wurtzite zinc oxide (space group P6_3mc), vacancy–In complex (VO–InZn), charge +1, atom: Zn with 3 O at 1.94 to 1.96 Å, 2.0 Å from the defect; HSE06 ΔSCF on r2SCAN geometries (remark: such values missed their lab check, which had only other elements); Zn 2p binding energy shift with respect to the pristine bulk 0.92 eV
amorphous oxide with a metal composition of In:Ga:Zn = 1:3:6, Zn atom (with a share of the trapped electrons; neighbours O at 1.94, 2.02 and 2.49 Å; nearest metal Zn at 2.49 Å; 4.71 Å from the defect) at an O vacancy holding one H (charge -1; as H on metal; the missing O was bonded to 1 In and 2 Zn; nearest metals Zn at 1.8 Å, In at 2.1 Å, Zn at 2.8 Å, Zn at 2.8 Å and Zn at 3.0 Å); r2SCAN ΔSCF (remark: not checked against measurements; a learned potential made the glass; it may ionize in a larger cell; metals trap two of the electrons, and in HSE06 such forms are almost never as stable as charge +1; without the cell's charged background, about 0.2 eV higher per unit of positive charge); E_B(Zn 2p) − ⟨E_B(Zn 2p, defect-free film)⟩ -0.33 eV